Calculated properties

Calculations on V_Fe[0] in AlFeNaH6 [P312] (supercell of 72 atoms) with PBEsol+DMFT (remark: doubtful: the result may have an error that comes from the set-up or the analysis) yield a largest persistent d-electron local moment in the paramagnet of 0.028 μB and a maximum instantaneous local moment of a d shell of 1.286 μB.
Calculations on RhZnSn [F-43m] with PBEsol+DMFT yield a largest persistent d-electron local moment in the paramagnet of 0.039 μB, a maximum instantaneous local moment of a d shell of 1.070 μB and an effective mass enhancement of 1.051.
With PBEsol+DMFT, we obtain for the (10-10) facet of Cu5Ni [P-3m1] (film thickness 4.3 Å) a largest persistent d-electron local moment in the paramagnet of 0.350 μB, a maximum instantaneous local moment of a d shell of 1.001 μB and an effective mass enhancement of 1.741.
Calculations on TiNbCo5Al [P4/mmm] with PBEsol+DMFT yield a largest persistent d-electron local moment in the paramagnet of 0.437 μB and a maximum instantaneous local moment of a d shell of 1.736 μB.
Calculations on Cl_S (site 6 of 7) in V2W2S7Se [P3m1] (1-in-21 replacement) with PBEsol+DMFT yield a largest persistent d-electron local moment in the paramagnet of 0.595 μB and a maximum instantaneous local moment of a d shell of 1.902 μB.
With PBEsol+DMFT, we obtain for Ba3NiGe2O8 [P-3m1] a largest persistent d-electron local moment in the paramagnet of 1.877 μB and a maximum instantaneous local moment of a d shell of 1.911 μB.
Calculations on MnYC2 [P63/mmc] with PBEsol+DMFT yield a largest persistent d-electron local moment in the paramagnet of 2.441 μB and a maximum instantaneous local moment of a d shell of 2.913 μB.
Calculations on VS (vanadium(II) sulfide) [P-6m2] with PBEsol+DMFT yield a largest persistent d-electron local moment in the paramagnet of 0.308 μB and a maximum instantaneous local moment of a d shell of 1.902 μB.
Calculations on Sc2IrCo [Fm-3m] with PBEsol+DMFT yield a largest persistent d-electron local moment in the paramagnet of 0.384 μB, a maximum instantaneous local moment of a d shell of 1.461 μB and an effective mass enhancement of 1.677.
With PBEsol+DMFT, we obtain for Fe substituting for Al (site 2 of 5) in TiAl3 [I4/mmm] (8.33% Fe) a largest persistent d-electron local moment in the paramagnet of 1.110 μB and a maximum instantaneous local moment of a d shell of 2.036 μB.
With PBEsol+DMFT, we obtain for Ti3CrC2N2 [P4mm] a largest persistent d-electron local moment in the paramagnet of 2.442 μB and a maximum instantaneous local moment of a d shell of 2.822 μB.
With PBEsol+DMFT, we obtain for VNb3Ta2C3 [P3m1] a largest persistent d-electron local moment in the paramagnet of 0.126 μB and a maximum instantaneous local moment of a d shell of 1.788 μB.
Calculations on Nb_Sn in NaCl-type tin(II) selenide (6.25% Nb doping) with PBEsol+DMFT yield a largest persistent d-electron local moment in the paramagnet of 2.769 μB and a maximum instantaneous local moment of a d shell of 2.980 μB.
Calculations on FeW2B2 [P4/mbm] with PBEsol+DMFT yield a largest persistent d-electron local moment in the paramagnet of 1.451 μB and a maximum instantaneous local moment of a d shell of 2.104 μB.
With PBEsol+DMFT, we obtain for Si_C (site 1 of 2) in W4V3C2N5 [P3m1] (16.7% Si doping) a largest persistent d-electron local moment in the paramagnet of 0.167 μB and a maximum instantaneous local moment of a d shell of 1.753 μB.
With PBEsol+DMFT, we obtain for CrFe2Rh [I4/mmm] a largest persistent d-electron local moment in the paramagnet of 0.941 μB, a maximum instantaneous local moment of a d shell of 2.245 μB and an effective mass enhancement of 2.041.
Calculations on CoMn3 [P4/mmm] with PBEsol+DMFT yield a largest persistent d-electron local moment in the paramagnet of 2.281 μB and a maximum instantaneous local moment of a d shell of 2.853 μB.
With PBEsol+DMFT, we obtain for Nb2Ta [I4/mmm] a largest persistent d-electron local moment in the paramagnet of 0.128 μB, a maximum instantaneous local moment of a d shell of 1.738 μB and an effective mass enhancement of 1.079.
With PBEsol+DMFT, we obtain for Cu substituting for Pt in RhCo6Pt [P4/mmm] (1 in 4) a largest persistent d-electron local moment in the paramagnet of 0.840 μB and a maximum instantaneous local moment of a d shell of 1.653 μB.
With PBEsol+DMFT, we obtain for S_N (site 1 of 3) in CrMg2SrN4 [Pmn21] (1-in-16 replacement) a largest persistent d-electron local moment in the paramagnet of 0.934 μB and a maximum instantaneous local moment of a d shell of 1.873 μB.
With PBEsol+DMFT, we obtain for a sheet of CuF3 a largest persistent d-electron local moment in the paramagnet of 1.796 μB and a maximum instantaneous local moment of a d shell of 1.844 μB.
With PBEsol+DMFT, we obtain for La2YNi2B2N3 [I4/mmm] a largest persistent d-electron local moment in the paramagnet of 0.018 μB and a maximum instantaneous local moment of a d shell of 0.768 μB.
With PBEsol+DMFT, we obtain for L12 Ni3Cr [Pm-3m] a largest persistent d-electron local moment in the paramagnet of 2.712 μB and a maximum instantaneous local moment of a d shell of 3.208 μB.
Calculations on VMgO2 [C2/m] with PBEsol+DMFT yield a largest persistent d-electron local moment in the paramagnet of 2.879 μB and a maximum instantaneous local moment of a d shell of 2.961 μB.
With PBEsol+DMFT, we obtain for the (11-20) facet of Mn6CN2 [P-31m] (film thickness 9.4 Å) a largest persistent d-electron local moment in the paramagnet of 3.493 μB and a maximum instantaneous local moment of a d shell of 3.687 μB.
With PBEsol+DMFT, we obtain for Nb2MnSi2 [P4/mbm] (remark: not the ground state) a largest persistent d-electron local moment in the paramagnet of 2.746 μB and a maximum instantaneous local moment of a d shell of 3.101 μB.
Calculations on a vanadium dopant on a bismuth site in rhombohedral bismuth triselenide [R-3m] (1-in-14 replacement) with PBEsol+DMFT yield a largest persistent d-electron local moment in the paramagnet of 2.306 μB and a maximum instantaneous local moment of a d shell of 2.604 μB.
With PBEsol+DMFT, we obtain for MnTl2SiSe4 [I-42m] (remark: not the ground state) a largest persistent d-electron local moment in the paramagnet of 4.797 μB and a maximum instantaneous local moment of a d shell of 4.819 μB.
Calculations on V_Zn[0] in ZnIrFe2 [Cmmm] (supercell of 32 atoms) with PBEsol+DMFT yield a largest persistent d-electron local moment in the paramagnet of 2.083 μB and a maximum instantaneous local moment of a d shell of 2.483 μB.
With PBEsol+DMFT, we obtain for Ni_Bi in Bi4Si3O12 (bismuth orthosilicate) [I-43d] (1-in-8 replacement) a largest persistent d-electron local moment in the paramagnet of 1.829 μB and a maximum instantaneous local moment of a d shell of 1.873 μB.
Calculations on the (001) surface of PrNiGe2 [Cmcm] (4.2 Å film) with PBEsol+DMFT yield a largest persistent d-electron local moment in the paramagnet of 0.091 μB, a maximum instantaneous local moment of a d shell of 1.005 μB and an effective mass enhancement of 1.136.
Calculations on NiCoTa [I4mm] with PBEsol+DMFT yield a largest persistent d-electron local moment in the paramagnet of 0.366 μB, a maximum instantaneous local moment of a d shell of 1.451 μB and an effective mass enhancement of 1.517.